{"compound": "tetragonal IrO₂", "space_group": "P4₂/mnm", "system": "dissolved Be, chemical-potential range limited by precipitation of the pure elements or by vacancies forming spontaneously, without other compounds as competing phases", "method": "optB86b-vdW on r²SCAN geometries", "remark": "the same calculation in r2SCAN missed its lab check; this route is in doubt", "equilibrium activation energy for diffusion by the Ir vacancy mechanism, relative to its most stable site (Ir-rich limit) [eV]": 6.66, "activation energy for Ir-vacancy-mediated diffusion at equilibrium under O-rich conditions, referenced to the most stable site [eV]": 3.82}